Simulation summary

## Ru3Sb2Zr2 (R3m, #160), n-type carriers
HSE06 + spin-orbit coupling results
S at carrier concentration 1e+18 cm⁻³ and T = 600 K: -855 uV/K
S at carrier concentration 1e+19 cm⁻³ and T = 600 K: -657 uV/K
S at carrier concentration 1e+20 cm⁻³ and T = 600 K: -459 uV/K
S at carrier concentration 1e+21 cm⁻³ and T = 600 K: -261 uV/K